Simulation summary

Task: estimate the PBE result for ordered Sr0.5Ca0.5NbO3 in P4mm.
Answer: a 5.738 Å, cell length c 4.047 Å, mass density 5.103 g/cm³, mean NN distance 2.150 Å and mean nearest-neighbour (NN) distance of strontium for a coordination number of 12 2.869 Å

Task: estimate the PBE result for a (11-20)-oriented Co2NiSi6 surface in P-3m1 (film thickness 7.6 Å).
Answer: average DOS within approximately ±0.2 eV of the Fermi level 0.549 states/eV per atom

Q: What does PET-OMat-S (machine-learned potential) give for CuAu-ordered GaSb0.5As0.5 in P-4m2?
A: The highest phonon frequency at q = 0 for the cell used in the calculation is 230.9 1/cm and the mixing energy relative to GaAs and GaSb in the F-43m structure is 26.68 meV/atom.

Q: What does AM05 give for ordered Sc0.5In0.25Al0.25N in Pmmm?
A: The E_f is -1.12 eV atom⁻¹.

Q: What does optB88-vdW give for VW in Cmmm (remark: doubtful: it includes the strain energy of another functional's geometry)?
A: The E_f is -0.07 eV atom⁻¹.

Task: estimate the r2SCAN+SOC result for ordered NbBr2.5Cl1.5 in Cm (remark: doubtful: it includes the strain energy of another functional's geometry).
Answer: E_f -1.33 eV atom⁻¹

Task: estimate the LDA result for Br5CsIRbSn in Imm2.
Answer: atomic volume 33.4 Å3/atom

Task: estimate the MACE-MPA-0 (machine-learned potential) result for Ca4OSe3 in Pm-3m (remark: doubtful: the cell and its end members may not have kept one structure).
Answer: mixing energy relative to CaSe and CaO in the Fm-3m structure 253.8 meV/atom